Calculated properties

* LiSn2As2 [R-3m]: rev-vdW-DF2 magnetic moment 0.00 μB/atom
* LiNdSe2 [P3m1]: r2SCAN+rVV10 (remark: 4f moments left out) magnetic moment 0.00 μB/atom
* hexagonal GST: r2SCAN+rVV10 magnetic moment 0.00 μB/atom
* monoclinic Ag2ZnSiO4 [Pc, no. 7]: DFT (r2SCAN) magnetic moment 0.00 μB/atom
* rhombohedral Ce2Pd6Zn11 [R-3m, no. 166]: DFT (PBE) magnetic moment 0.10 μB/atom
* rhombohedral ordered CdTe0.5Se0.5 [R3m, no. 160]: r2SCAN+rVV10 magnetic moment 0.00 μB/atom
* monoclinic Li14Si3O13 [C2, no. 5]: DFT (r2SCAN) magnetic moment 0.00 μB/atom
* LiTl2TaS4 [I-4]: DFT (PBE) magnetic moment 0.00 μB/atom